Simulation summary

crystal  symmetry  case  method  remark  average outward relaxation of the first-neighbor shell around the defect [angstrom]  maximum displacement of a host atom from its unrelaxed position [angstrom]
Co<sub>4</sub>B<sub>3</sub>  C2/c  neutral Co vacancy (VCo) (site 1 of 2), 42-atom cell  DFT (r2SCAN)  -  -0.035  0.112
Al<sub>2</sub>InN<sub>3</sub>  R3  neutral antisite Al on the In sublattice (AlIn) (site 2 of 2), 24-atom cell  DFT (r2SCAN)  -  -0.200  0.234
Ga<sub>2</sub>In<sub>3</sub>Mg<sub>4</sub>  C2/m  neutral antisite Mg on the In sublattice (MgIn) (next to 4 In and 8 Mg), 36-atom cell  DFT (r2SCAN)  -  -0.018  0.119
Zn<sub>10</sub>Co<sub>2</sub>Y  C2/m  neutral antisite Zn on the Co sublattice (ZnCo), 26-atom cell  DFT (r2SCAN)  -  0.056  0.092
CoMn<sub>2</sub>Ba<sub>3</sub>O<sub>9</sub>  R3m  neutral Ba vacancy (VBa) (site 2 of 3), 30-atom cell  DFT (PBEsol)  -  0.024  0.230
Pd<sub>3</sub>Na<sub>2</sub>O<sub>4</sub>  Immm  neutral O vacancy (VO), 36-atom cell  DFT (r2SCAN)  -  -0.145  0.184
Ga<sub>2</sub>CuV  P4/mmm  neutral antisite vanadium on the Cu sublattice, 32-atom cell  DFT (r2SCAN)  -  -0.008  0.053
NbTaC<sub>2</sub>  P2/m  neutral Ta vacancy (VTa) (site 1 of 2), 24-atom cell  DFT (r2SCAN)  -  0.058  0.106
Al<sub>2</sub>Mg<sub>6</sub>Sr  P4/mmm  neutral antisite Sr on the Mg sublattice (SrMg) (site 1 of 3), 72-atom cell  DFT (r2SCAN)  -  0.168  0.198
In<sub>3</sub>TiMg<sub>2</sub>S<sub>8</sub>  R-3m  neutral Mg vacancy (VMg), 28-atom cell  DFT (r2SCAN)  -  -0.027  0.307
VMo<sub>2</sub>WTe<sub>8</sub>  Pmm2  neutral Te vacancy (Vac<sub>Te</sub>) (site 3 of 4), 24-atom cell  r2SCAN+rVV10  doubtful: the cell, or its vacuum, may be too small for this result  0.499  1.703
IrZr<sub>6</sub>Sb<sub>2</sub>  P31m  neutral Zr vacancy (VZr) (13-fold site), 27-atom cell  DFT (r2SCAN)  -  -0.007  0.113